First-principles data

Task: estimate the DFT (r2SCAN) result for a neutral vacancy on the antimony sublattice (V_Sb) in InSbTe2 in P4/mmm (relative to the pure elements, supercell of 32 atoms) (remark: doubtful).
Answer: formation energy E_f -0.37 eV

Q: What does DFT-PBEsol give for an ultrathin sheet of copper metagermanate (CuGeO3)?
A: The E_vac − E_CBM is 6.04 eV.